Computed values

platinum sulfide (PtS) (space group P42/mmc, No. 131) / r2SCAN+D4 / magnetic moment per atom 0.00 μB/atom
lithium titanium sulfide (Li4TiS4) (space group I-4, No. 82) / r2SCAN / magnetic moment per atom 0.00 μB/atom
Lu-Pb compound LuPb3 (space group Pmmn, No. 59) / r2SCAN / magnetic moment per atom 0.00 μB/atom
gadolinium zinc iodide (GdZnI5) (space group Cc, No. 9) / r2SCAN+rVV10 (remark: the magnetic order is undecided) / magnetic moment per atom 1.00 μB/atom
barium silver bismuth antimonide (Ba2Ag2BiSb) (space group P-6m2, No. 187) / HSE06 / magnetic moment per atom 0.00 μB/atom
strontium iron scandium oxide (SrFeScO4) (space group P21/m, No. 11) / r2SCAN+U+rVV10 / magnetic moment per atom 0.00 μB/atom
CaAl2SiO6 (space group C2, No. 5) / r2SCAN / magnetic moment per atom 0.00 μB/atom
VNiSn (space group F-43m) / r2SCAN / magnetic moment per atom 0.00 μB/atom
Ti2PtAu (space group I4/mmm) / r2SCAN / magnetic moment per atom 0.00 μB/atom
Ce4BiO4Cl (space group Cmmm, No. 65) / r2SCAN+rVV10 / magnetic moment per atom 0.40 μB/atom
wulfenite (PbMoO4) (space group I41/a, No. 88) / HSEsol / magnetic moment per atom 0.00 μB/atom
TlSbS2 (space group C2/c, No. 15) / r2SCAN+rVV10 / magnetic moment per atom 0.00 μB/atom
MnTa2O6 (space group P-31m) / PBE / magnetic moment per atom 0.00 μB/atom
Ti2SeS3 (space group Pm, No. 6) / r2SCAN+rVV10 / magnetic moment per atom 0.00 μB/atom
Ru2ClF5 (space group C2, No. 5) / r2SCAN+rVV10 / magnetic moment per atom 0.25 μB/atom
KMo2F7 (space group Fm-3m) / HSE06 / magnetic moment per atom 0.00 μB/atom
potassium manganese phosphide (KMnP) (space group P4/nmm, No. 129) / r2SCAN / magnetic moment per atom 0.00 μB/atom
Rb3Au2Cl (space group P-3m1) / r2SCAN / magnetic moment per atom 0.00 μB/atom
tungsten cobalt nickel silicide (W2CoNiSi2) (space group Cmcm, No. 63) / r2SCAN / magnetic moment per atom 0.00 μB/atom
lithium cobalt oxide (Li3Co5O8) (space group R-3m, No. 166) / r2SCAN / magnetic moment per atom 0.00 μB/atom
MnCrO4 (space group I41/a) / r2SCANh / magnetic moment per atom 0.83 μB/atom [measured: Mn0.5Cr0.5O2 (alloy, orthorhombically distorted rutile, CaCl2 type, Pnnm): saturation moment per atom 0.107 μB]
rubidium lithium fluoride (RbLi2F3) (space group Pbcn, No. 60) / r2SCAN / magnetic moment per atom 0.00 μB/atom
Mn3P (space group I-4) / r2SCAN / magnetic moment per atom 0.00 μB/atom
manganese oxide (MnO2) (space group P2/m, No. 10) / r2SCAN+U / magnetic moment per atom 0.67 μB/atom
Zr-Ti-Ni compound Zr5TiNi3 (space group Fmmm, No. 69) / r2SCAN / magnetic moment per atom 0.04 μB/atom
La2BiO3Br3 (space group P21/m) / r2SCAN / magnetic moment per atom 0.00 μB/atom
LaPt3B (space group P4mm) / r2SCAN / magnetic moment per atom 0.00 μB/atom
B3P3N8 (space group P-6) / PBE / magnetic moment per atom 0.00 μB/atom
erbium sulfide (ErS2) (space group Pnma, No. 62) / r2SCAN (remark: 4f moments left out) / magnetic moment per atom 0.00 μB/atom
Sr2HoBiO6 (space group P21/c) / PBE (remark: 4f moments left out) / magnetic moment per atom 0.00 μB/atom
CsCu2IBr2 (space group Pm, No. 6) / r2SCAN+rVV10 / magnetic moment per atom 0.00 μB/atom
TlBa2SbO6 (space group R-3, No. 148) / r2SCAN / magnetic moment per atom 0.00 μB/atom